## Zn substituting for Ir at the Σ5 (310)[001] symmetric tilt grain boundary in CsCl-type IrAl, most stable site, one solute atom per 0.85 nm²
r2SCAN results
nearest Ir neighbor distance of the Zn solute: 2.48 angstrom
nearest Al neighbor distance of the Zn solute: 2.58 angstrom
Bader partial charge of the Zn impurity atom: -0.01 e
Voronoi cell volume of the Zn solute: 15.0 Å³